[HSEsol] CoPt₃Ni₃, (010) thin film, thickness: approx. 7 Å, indexing: ordered cell: magnetization M = 0.9 μ_B/atom
[PBEsol+U] rutile vanadium(IV) oxide, (100) slab, slab thickness = 11.3 Å: magnetization M = 0.3 μ_B/atom